DFT results

Tungsten substituting for aluminum in wurtzite AlN (charge -1, spin 2, about Cs symmetry, nucleus: Al with 4 N at 1.83 to 1.90 Å, 3.32 Å from the atom with the most spin, mean of 2 alike) was studied in DD-PBE0 on HSE06 geometries (remark: sensitive to the k-mesh; the isotropic part lacks core polarization), where its a<sub>iso</sub>(²⁷Al) equals 9.52 MHz and its ²⁷Al anisotropic hyperfine constant b (A∥ = a + 2b) equals 0.51 MHz.